DFT results

Formula & Case & Method & Remark & Result \\
\hline
bond cleavage in adsorbed CH$_{3}$F yielding CH$_{3}$* + F* on the Mo/Si termination of tetragonal MoSi$_{2}$(110) & - & RPBE//rev-vdW-DF2 & not checked against measurements & reaction energy (each species adsorbed separately) -1.16 eV \\
surface decomposition of SiIN(CH$_{3}$)$_{2}$* to SiN(CH$_{3}$)$_{2}$* + I* on the Si termination of Mo$_{5}$Si$_{3}$(110) & - & RPBE//rev-vdW-DF2 & not checked against measurements & reaction energy (each species adsorbed separately) -0.88 eV \\
otherwise clean (001) surface of Si$_{0.5}$Ge$_{0.5}$, 2×1 reconstructed & reaction Cl* + H* → HCl(g) (recombinative desorption) at the two atoms of one dimer (Si-Cl and Si-H), 2.46 nm² simulation cell & r²SCAN+rVV10 & not checked against measurements; one random arrangement of the alloy & reaction energy (to the separated products) 2.86 eV \\
SiH$_{4}$(a) + I(a) → SiH$_{3}$(a) + HI(a) step on the Si termination of HfSi(210) (axis lengths b < c < a) & - & RPBE//rev-vdW-DF2 & not checked against measurements & reaction energy (each species adsorbed separately) 1.32 eV \\
β-phase Si$_{3}$N$_{4}$ (0001) surface functionalized with OH at 6.0 groups/nm² and NH at 6.0 groups/nm² & etch step (*N)2SiF2 + HCl(g) → (*N)SiClF2 + *NH (HCl breaking the Si-N back bond; once the site has reacted with 1 HF; the site also has a dative bond to *NH2), lateral cell size: 1.50 nm² & r²SCAN+rVV10 & not checked against measurements; other bonds change too; the surface is metastable, as it has a lower form & reaction energy (from the separated reactants to the product, at the best site found) -1.25 eV \\
amorphous GeS2 & reaction S-S + H2O → S-OH + H-S of one molecule with one S-S bond, mean over 3 typical bonds & rev-vdW-DF2 on r²SCAN+rVV10 geometries & the same calculation in r2SCAN+rVV10 missed its lab check on reaction energies; a learned potential made the glass; many such bonds gave no path & reaction energy (from the free gas and the empty glass, negative if favourable) 0.67 eV \\
reaction Ni(CH2CHCH2)(Cp)* → Ni(Cp)* + CH2CHCH2* on Ni/Si-terminated NiSi(010) (axes b < a < c) & - & optB88-vdW//rev-vdW-DF2 & this method puts whole depositions too far uphill & reaction energy (each species adsorbed separately) -1.48 eV \\
Si(110):H (1 H per top Si) & etch step (*Si)(*SiH)2Si• + ClF3(g) → (*Si)(*SiH)2SiF + ClF2(g) (the dangling bond taking F from ClF3), lateral cell size: 1.25 nm² & HSE06-D3(BJ)//r²SCAN+rVV10 & not checked against measurements; other bonds change too & reaction energy (from the separated reactants to the adsorbed products, before desorption) -6.30 eV \\
fluorinated α-Al2O3(0001), with 15.3 F per nm² & ligand transfer F* + Al(C2H5)3 → C2H5* + AlF(C2H5)2, which hands C2H5 to a top Al atom (originally bonded to 3 O and 3 F), 1.37 nm² cell & ωB97M-V//r²SCAN+rVV10 & not checked against measurements; a surface atom is also pulled from its site & reaction energy (from the separated reactants to the adsorbed products, before desorption) 0.14 eV \\
reaction Ti(N(CH3)2)2Cl2* → Ti(N(CH3)2)2Cl* + Cl* on Si-terminated C49-TiSi2(021) (axes a < c < b) & - & optB88-vdW//rev-vdW-DF2 & this method puts whole depositions too far uphill & reaction energy (each species adsorbed separately) -0.37 eV \\
step Mo((CH$_{3}$)$_{3}$CN)2(NH$_{3}$)* -> Mo((CH$_{3}$)$_{3}$CN)2* + NH$_{3}$* on the Mo/N-terminated β-Mo$_{2}$N(001) slab & - & RPBE//rev-vdW-DF2 & this method puts whole depositions too far uphill; the program warned about an electronic state & reaction energy (each species adsorbed separately) -0.64 eV \\
reaction Al(CH3CH(CH2)CH3)3* → Al(CH3CH(CH2)CH3)2* + CH3CH(CH2)CH3* on Al/Cu-terminated θ-CuAl2(101) & - & rev-vdW-DF2 & this method puts whole depositions too far uphill & reaction energy (each species adsorbed separately) -0.60 eV \\
monoclinic HfO$_{2}$(-111) bearing 2.3 terminal OH and 2.3 bridging OH per nm² (hydroxylated) & reaction O-H* + MgCp2 → O-Mg(C5H5)* + CpH (first ligand exchange), computational cell spanning 1.31 nm^2 & rev-vdW-DF2//r²SCAN+rVV10 & not checked against measurements; other bonds change too & reaction energy (from the separated reactants to the separated products) -1.21 eV; reaction energy (from the separated reactants to the adsorbed products, before desorption) -1.80 eV; desorption energy of the gaseous product 0.59 eV \\
SiH$_{2}$CH$_{3}$* → SiHCH$_{3}$* + H* elementary reaction on Si-terminated ZrSi$_{2}$ ((021) facet, axes c < a < b) & - & optB88-vdW//rev-vdW-DF2 & not checked against measurements & reaction energy (each species adsorbed separately) -0.19 eV \\
amorphous SiBCN (hydrogen content 8 at.%, cell composition Si$_{28}$B$_{24}$N$_{54}$C$_{8}$H$_{10}$) & reaction B-C + CH3OH → B-OCH3 + H-C of one molecule with one B-C bond, lowest of all such bonds tested & r²SCAN+rVV10 & this method missed its lab check on reaction energies; the glass is a bond-switching model; this glass's gap and easiest reactions may be those of defects; the attacked bond doesn't fully break & reaction energy (from the free gas and the empty glass, negative if favourable) -2.27 eV \\
reaction SiH2I2* → SiH2I* + I* on Ni-terminated δ-Ni2Si(100) (axes b < a < c) precovered with 5.7 I per nm² & periodic surface cell of 1.05 square nanometres & RPBE//rev-vdW-DF2 & not checked against measurements; an adsorbed state may be short-lived & reaction energy (each species adsorbed separately) 0.41 eV \\